trigonal ScTiN (P3m1) by DFT-PBEsol => E_form -1.34 eV atom⁻¹
trigonal NaLiTa₂S₄ (P3̄m1) by DD-RSH-CAM => calculated bandgap energy 1.11 eV
SnSi3 (Pmma), -2% uniaxial strain along [001] by PET-OMat-S (machine-learned potential) => V/N 23.6 A^3/atom
tetragonal RbMgAgTe₂ (I4̄m2), -0.5% uniaxial strain along [001] by DFT-r2SCAN => cell parameter a 4.555 Å, c 15.52 Å, ρ_calc 4.877 g/cm^3, nearest-neighbor distance averaged over all atoms 3.062 Å, shortest center-to-vertex distance in the Te coordination polyhedron 2.858 Å, maximum first-shell bond length around tellurium 2.858 Å
rhombohedral LaNiAgGa (R3m) by DFT-HSE06 (remark: without LO-TO splitting) => maximum zone-center phonon frequency (no LO-TO splitting) 184 cm-1
trigonal YAlP₂ (P3m1) by rSCAN => me* 0.57 m_e
TiS (P63/mmc) by OFR2 => electronic density of states near the Fermi level (within about 0.2 eV) 0.591 states/eV per atom, mean carrier speed at the Fermi energy 2.665 10⁵ m/s
tetragonal TiAgAl₅ (P4/mmm) by SevenNet-0 (machine-learned potential) => E_form -0.24 eV atom⁻¹
tetragonal Hf₂NbSi (P4/mmm) by DFT-PBEsol => elastic modulus C13 98.03 GPa, elastic modulus C33 239.3 GPa, elastic modulus C44 74.31 GPa, intraband plasma frequency ωp (isotropic average) 4.302 eV, in-plane Drude plasma frequency 4.660 eV, direction-averaged ρλ 11.63 10⁻¹⁶ Ω m²
TiV2Co6Sn3 (Immm), at 4 GPa by DFT-r2SCAN (remark: without LO-TO splitting) => maximum zone-center phonon frequency (no LO-TO splitting) 284 cm-1
Al7As2Sb5 (R3m), -1% uniaxial strain along [11-20] by DFT-PBEsol (remark: without LO-TO splitting) => maximum zone-center phonon frequency (no LO-TO splitting) 360 cm-1
orthorhombic Cs₄Au₂PAs (Amm2) by MS1 => harmonic mean of the directional hole effective masses 0.927 m_e